Calculated properties

Task: estimate the r²SCAN+rVV10 result for a surface Ge atom (bonded to H, Si and Ge, and to N of the adsorbate; 1.6 Å below the adsorbate-free surface's top heavy atom) beside reacted NF3 (split into F2N (on Ge) and F (on Si)) on Si0.5Ge0.5(100) passivated with OH on the Si end and H on the Ge end of every dimer, switching sides from one dimer to the next in the row (coverage 0.82 per nm²) (remark: one random arrangement of the alloy; other products may be lower).
Answer: bond length Ge-H 1.55 Å, bond length Ge-Si 2.39 Å, bond length Ge-Ge 2.43 Å and bond length Ge-N (to the adsorbate) 2.00 Å

Q: What does LAK on r²SCAN geometries give for heavily Mn-doped 4H-SiC (P6_3mc) with 6.25% substitution on the C sublattice (3.0×10²¹ cm⁻³) (periodic array of neutral dopants, site beside 4 Si (hexagonal), at the undoped r2SCAN lattice, site symmetry m, no spin-orbit coupling) (remark: not checked against measurements; another form is close in energy, and other methods may prefer it)?
A: The shift of the valence band edge on doping (aligned at the host's cores) is -0.205 eV, the spectral weight kept by the valence band edge is 69 %, the share of the valence band edge on Mn is 4.8 % and the spin splitting of the valence band edge (minority minus majority) is -0.003 eV.

Task: estimate the PBE0-D3(BJ)/SMD//B3LYP-D4 result for the aqueous oxidation of the Si-As bond of SiF3-AsH2 (a cluster model of arsenic-doped silicon) by peracetic acid (3 further explicit waters, etchant at 1 mol/L, multistep oxidation) (remark: this method missed its lab check).
Answer: Gibbs energy of the reactant complex relative to the separated reactants (25 °C) 36.5 kJ/mol, Gibbs energy of the first transition state relative to the separated reactants (Si-O forms and H transfer, 25 °C) 40.9 kJ/mol, Gibbs energy of the intermediate relative to the separated reactants (adduct, 25 °C) 24.5 kJ/mol, Gibbs energy of the second transition state relative to the separated reactants (As-O forms, Si-As breaks, O-O breaks and H transfer, 25 °C) 50.7 kJ/mol and Gibbs energy of the product complex relative to the separated reactants (25 °C) -358.2 kJ/mol

Q: What does harmonic transition-state theory on r²SCAN+rVV10//rev-vdW-DF2 give for CH3CCH2* → CH3CCH* + H* on the Al-terminated Ni2Al3(10-11) surface (remark: the same calculation in rev-vdW-DF2 missed its lab check on barriers)?
A: The log10 of the forward rate constant in s⁻¹ (200 °C) is 7.8, the log10 of the forward rate constant in s⁻¹ (300 °C) is 8.8, the log10 of the forward rate constant in s⁻¹ (400 °C) is 9.4 and the log10 of the backward rate constant in s⁻¹ (300 °C, per site at unit coverages) is 5.0.

Task: estimate the HSE06 result for a nearest-neighbor Ga_{Zr}–Al_{Zr} pair in baddeleyite (ZrO2) (charge -1, spin 1/2, about C1 symmetry, nucleus: Ga with 4 O at 1.91 to 1.93 Å, part of the defect, 2.69 Å from the atom with the most spin) (remark: this charge is never the stable one).
Answer: quadrupole coupling eQVzz/h of ⁶⁹Ga 33.7 MHz, field-gradient asymmetry η 0.40, net spin on the atom (in its Voronoi cell) -0.003 electrons, net s spin on the atom (in its PAW sphere) -0.002 electrons and net p spin on the atom (in its PAW sphere) -0.004 electrons

Q: What does RPBE//r²SCAN+rVV10 give for the etch reaction SnF4(s) + 4 HI(g) → SnI4(g) + 4 HF(g) of bulk solid SnF4 (I4/mmm) (remark: only r2SCAN+rVV10 has a lab check's verdict)?
A: The overall reaction energy per atom removed is -2.13 eV.

Task: estimate the r2SCAN result for interstitial chlorine (Cl_{i}) diffusion in AlTiN2 (I41/amd) (at rest Cl takes a site of N and pushes that atom out, at the highest saddle for diffusion in three dimensions, Cl next to 2 Al and 2 Ti and 4 N, host N displaced off the lattice sites) (remark: rough, from a coarse k-mesh).
Answer: relaxation volume 28.5 Å³

Task: estimate the ωB97X-D3(BJ) result for the gas-phase abstraction IrH(CO)4 + NH2 → Ir(CO)4 + NH3.
Answer: Hirshfeld charge on the Ir in the first product -0.04 e, N-H distance (new bond in the second product) 1.01 Å, N-H Mayer bond order (new bond in the second product) 1.00 and Hirshfeld charge on the N in the second product -0.33 e

Task: estimate the transition-state theory on r²SCAN+rVV10 result for the reaction PH3(g) → PH2* + H* (dissociative adsorption) at the two atoms of one dimer (bare As and bare As) on clean β2(2×4) reconstruction of InAs(001) (the dimer is a top one, 2.96 nm² cell) (remark: this method missed its lab check on barriers).
Answer: log10 of the rate of crossing the barrier in s⁻¹ (from the gas at 1 Torr, per free site, 400 °C) -2.7, log10 of the rate of crossing the barrier in s⁻¹ (from the gas at 1 Torr, per free site, 550 °C) -1.5, log10 of the rate of crossing the barrier in s⁻¹ (from the gas at 1 Torr, per free site, 700 °C) -0.7, log10 of the rate constant of crossing the barrier in s⁻¹ (from the adsorbed state, 400 °C) 2.4, log10 of the rate constant of crossing the barrier in s⁻¹ (from the adsorbed state, 550 °C) 4.3 and log10 of the rate constant of crossing the barrier in s⁻¹ (from the adsorbed state, 700 °C) 5.6

Task: estimate the r2SCAN result for a pair of boron and oxygen interstitials in Ru (P63/mmc) (96-site supercell, 1.55 Å apart, sharing 3 host neighbours, B beside 6 Ru, O beside 4 Ru).
Answer: change in the relaxation volume on pairing -0.5 Å³, largest displacement of a host atom 0.44 Å, Bader charge of B 0.36 e, shortest B-Ru distance 2.03 Å, Bader charge of O -1.19 e and shortest O-Ru distance 1.93 Å

Q: What does r²SCAN+rVV10 give for the band of the bend of OH bonded to Si (the higher in wavenumber of 2 such; one mode per cell) at the reacting site after the step O-Ru(EtCp)* + N2H4 → O-Ru(NHNH2)* + EtCpH (earlier: Ru(EtCp)(dmpd) binds at O-H and loses dmpd as Hdmpd; dmpd = 2,4-dimethylpentadienyl) on α-cristobalite SiO2(101) with 4.9 single silanols per nm² (1.6 nm² cell) (remark: not checked against measurements; the product may have lower forms)?
A: The infrared intensity (per cell, field normal to the surface) is 15 km/mol.

Q: What does ωB97M-V//PBE0-D3(BJ) give for the gas-phase reaction AlH2(SiH3) → AlH + SiH4 (remark: not checked against measurements)?
A: The Gibbs energy of reaction at 700 K and 1 bar is 35 kJ/mol.